r2SCAN on HSE06 geometries predicts that Au on Si's site next to In on Si's site in diamond cubic Si (Fd-3m) (charge -1, spin 1/2, about Cs symmetry, nucleus: Si with 4 Si at 2.35 to 2.37 Å, 2.36 Å from the atom with the most spin, mean of 2 alike) (remark: the isotropic part lacks core polarization) has an isotropic ²⁹Si hyperfine coupling a of -15.6 MHz and an axial ²⁹Si hyperfine coupling b (A∥ = a + 2b) of -3.38 MHz.
PBEsol on HSE06 geometries predicts that Sc$_\text{Si}$-V$_\text{C}$ in 4H-carborundum (4H polytype, charge 0, spin 1/2, on the hexagonal site of C and the quasi-cubic site of Si, about Cs symmetry, nucleus: Si with 3 C at 1.86 to 1.88 Å, with the most spin) (remark: the isotropic part lacks core polarization) has an isotropic ²⁹Si hyperfine coupling a of -177 MHz and an axial ²⁹Si hyperfine coupling b (A∥ = a + 2b) of -35.7 MHz.